DFT results

1. Zr2NiP2 (No. 194), electrons: HSE06 with spin–orbit coupling Seebeck coefficient at 300 K (doping 1e+18 per cm³) -7 μV/K, Seebeck coefficient at 300 K (doping 1e+19 per cm³) -7 μV/K, Seebeck coefficient at 300 K (doping 1e+20 per cm³) -8 μV/K, Seebeck coefficient at 300 K (doping 1e+21 per cm³) -18 μV/K
2. CsAgO (I4/mmm): r2SCAN+rVV10 and r2SCAN electron Frohlich coupling 2.05, electron polaron binding 48 meV, electron polaron mass 0.60 m_e, hole Frohlich coupling 5.23, hole polaron binding 128 meV, mean longitudinal polar phonon 23 meV
3. FeC4O4·2H2O (No. 148): r2SCAN+U+rVV10 and HSE06 highest polar longitudinal frequency 3419 cm-1
4. Sc3Te2S2 (No. 12): r2SCAN (remark: without LO-TO splitting) highest zone-center phonon frequency 298 cm-1